Simulation summary

| compound | symmetry | functional | crystallographic density Dx [g/cm^3] | E_hull (compound itself excluded from the hull) [meV atom⁻¹] | E_coh [eV/atom] | D(EF) [per eV per atom] |
|---|---|---|---|---|---|---|
| La2InGe2 | P4/mbm | DFT (r2SCAN) | 6.73 | -41 | 4.47 | 0.47 |